1. m-ZrO2, Ga-C pair (Ga_Zr–C_O), charge +2, spin 1/2, on the O site with 3 Zr at a mean 2.09 Å, about C1 symmetry, nucleus: Zr with 7 O at 2.05 to 2.30 Å, 3.47 Å from the atom with the most spin: HSE06 hybrid DFT (remark: the isotropic part lacks core polarization) anisotropic component (A∥ − A_iso)/2 of the ⁹¹Zr hyperfine tensor -1.49 MHz